According to r2SCAN, an O atom (bonded to 2 In and 1 Zn; to 3 In and 1 Zn without the defect; 1.55 Å from the defect) at interstitial H (charge +1; as a hydroxyl; nearest metals Zn at 2.4 Å, Zn at 2.5 Å, Zn at 2.5 Å, Zn at 2.5 Å and In at 2.6 Å) in amorphous InZnO_x (In/Zn = 1/3) (remark: such values missed their lab check; a learned potential made the glass) has a ¹⁷O NMR quadrupolar coupling parameter C_Q of 3.34 MHz and a quadrupolar asymmetry of 0.54.
At the r2SCAN level, an O atom (bonded to 2 In, 1 Ga and 1 Zn; to 1 In, 1 Ga and 1 Zn without the defect; 2.54 Å from the defect) at an O vacancy (charge 0; the missing O was bonded to 1 In, 2 Ga and 1 Zn; nearest metals Ga at 1.6 Å, In at 1.6 Å, Zn at 1.9 Å, Ga at 3.2 Å and Ga at 3.2 Å) in amorphous oxide with a metal composition of In:Ga:Zn = 1:2:1 (remark: such values missed their lab check; a learned potential made the glass; includes a lasting rearrangement of the glass) shows a ¹⁷O NMR quadrupolar coupling parameter C_Q of 2.64 MHz and a quadrupolar asymmetry of 0.39.